Simulation summary

| Compound | Symmetry | Case | Method | Remark | Result |
|---|---|---|---|---|---|
| monoclinic Hf0.5Zr0.5O2, space group P21/c, doped with magnesium (3.12% of cation sites) and containing 1.56% compensating oxygen vacancies | - | stress-free, one quasi-random Zr16Hf15MgO63 cell | r²SCAN | not checked against measurements | relative energy with respect to the ferroelectric Pca2_1 phase -54.2 meV per formula unit |
| OH adsorbed on Si-terminated ZrSi2(021) (axes c < a < b) | - | - | rev-vdW-DF2 | this method missed its lab check | E_f (vs. H2O(g), H2(g)) -1.46 eV |
| aqueous [Ru(C6H5O2)(H2O)4]²⁺ ion | - | octahedral, doublet, ligand bound by 1 phenolic O and 1 phenolic OH, protonated at coordinated phenolic O; ligand, in any protonation state: catecholate | ωB97M-V/SMD//B3LYP-D4 with 12 explicit outer waters | - | combined IAO charge of all outer-sphere H2O molecules 0.77 e |
| gas-phase dissociation As(SiH3)2⁺ (rearranged) → As(SiH3)⁺ (rearranged) + SiH3 | - | - | ωB97M-V//ωB97X-D3(BJ) | not checked against measurements | energy of dissociation at 0 K 3.02 eV |
| antimony atom replacing tungsten in a free-standing 2H-WS2 monolayer | - | - | HSE | such values missed their lab check | (1-/2-) thermodynamic transition level above the valence band edge 2.73 eV; (1-/2-) thermodynamic transition level below the conduction band edge -0.37 eV; absolute (-1/-2) transition level (vacuum level = 0) -3.38 eV |
| GeO2 film on the Ge(110) substrate | - | O atom (bonded to 1 H at 0.98 Å and 1 Ge at 1.73 Å with an angle of 116°; 1.9 Å into the amorphous GeO2 from the interface) in a stack | PBEsol ΔSCF on HSE06 geometries | atoms' shifts narrowly missed their lab check; one small model of the interface | O 1s core-electron binding energy shift (ΔCEBE), with the a-GeO2 interior average set to zero -0.37 eV; initial-state ΔBE(O 1s) vs. mean line in the a-GeO2 interior -0.52 eV; final-state screening component of the O 1s XPS shift from the mean line in the bulk-like region of the amorphous GeO2 0.15 eV |
| NaCl-type yttrium monotelluride | - | r2SCAN structure | PBEsol + Boltzmann transport with a constant mean free path | the same calculation in r2SCAN missed its lab check; without dispersion, so weakly bound layers or chains may lie too far apart; the lattice has imaginary phonons at 295 K in one or more functionals | nH(295 K) from the magnitude of the mean Hall coefficient 2.15 ×10²² cm⁻³; Hall mobility at 295 K normalized to a 1 nm mean free path 2.40 cm²/Vs |
| amorphous InGaZnO4 | - | O atom (bonded to 1 Ga and 2 Zn; to 1 In, 1 Ga and 2 Zn without the defect; 3.31 Å from the defect) at interstitial H (charge -1; as a hydroxyl; nearest metals In at 2.5 Å, In at 2.5 Å, In at 2.6 Å, Zn at 2.9 Å and Ga at 3.1 Å) | r²SCAN | such values missed their lab check; a learned potential made the glass; metals trap two of the electrons, and in HSE06 such forms are almost never as stable as charge +1; includes a lasting rearrangement of the glass | ¹⁷O QCC (C_Q) -3.85 MHz; quadrupolar asymmetry 0.61 |
| Mo5Ge3C | P6_3/mcm, no. 193 | r2SCAN structure | LAK | - | a-axis ρ₀λ figure of merit in the constant-mean-free-path approximation 26.2 ×10⁻¹⁶ Ω m²; (ρ₀λ)_c, constant mean free path 8.89 ×10⁻¹⁶ Ω m²; ρλ product (constant mean free path, from the direction-averaged conductivity) 15.9 ×10⁻¹⁶ Ω m² |
| third transition state in the aqueous cleavage of the Si-Ge bond of SiH(OH)2-GeH3 (a cluster model of SiGe) by F⁻ | - | 3 further explicit waters, etchant at 1 mol/L, associative path; at this point: H transfer | B3LYP-D4/C-PCM | - | Si–Ge(leaving group) distance 4.171 Å; magnitude of the imaginary frequency ν‡ 1334 cm⁻¹ |
| amorphous Al3O3N | - | reaction Al-O + H2O → Al-OH + H-O of one molecule with one Al-O bond, at one 1.79 Å bond picked as typical, with the attacked Al bonded to 2 O and 2 N, and the leaving O to 3 Al at angles of 89° and 131° to the bond, before the molecule comes | r2SCAN+rVV10 | a learned potential made the glass | net charge on the attacked Al by Bader partitioning 2.46 e; Bader charge on the leaving O atom -1.67 e |
| gas-phase reaction [In(OH)3]2 → 2 In(OH)3 | - | - | a collision-limit estimate on PBE0-D3(BJ) | not checked against measurements | upper-bound log10 k(p→∞) at 200 °C, with k in s⁻¹ -3.7; upper-bound log10 k(p→∞) at 300 °C, with k in s⁻¹ 0.1; upper-bound log10 k(p→∞) at 400 °C, with k in s⁻¹ 2.7 |